Simulation summary

Sc3ZnC (Pm-3m) / PBEsol / density of states within about 0.4 eV of the Fermi level 1.001 states/eV per atom / highest zone-centre vibration of the computed cell 520.8 cm⁻¹
Si3P4 (Fd-3m) / WC (remark: doubtful) / density of states within about 0.4 eV of the Fermi level 0.383 states/eV per atom